Antimony incorporated on the selenium sublattice (Sb(Se)) in BeSe (P4/nmm) (site fraction 1/16) was studied in r2SCAN+D3(BJ), where its cell length a equals 3.619 Å, its unit-cell parameter c equals 5.730 Å, its doped-site bond distance d_avg, averaged over the 4 nearest neighbours equals 2.492 Å and its volume change per atom equals 1.829 %. Nb₆TeSe (Pm3̄) was studied in mBEEF, where its near-Fermi-level density of states (DOS, window half-width ≈ 0.4 eV) equals 0.517 states/eV per atom and its excess enthalpy over a mechanical mixture of Pm3̄n Nb₃Te and Pm3̄n Nb₃Se equals 17.78 meV atom⁻¹. A (110) film of TiFe2Rh (about 8 Å thick, with Os for the outermost Fe) was studied in MS-B86bl, where its near-Fermi-level density of states (DOS, window half-width ≈ 0.2 eV) equals 0.827 states/eV per atom, its degree of spin polarisation around EF equals 3.96 % and its maximum site-projected spin moment equals 2.892 Bohr magnetons. Within r2SCAN+SOC, the (100) surface of RhNi (I41/amd) (3.6 Å film) (remark: doubtful: it includes the strain energy of another functional's geometry) is found to have a surface energy γ of 2.33 J/m2.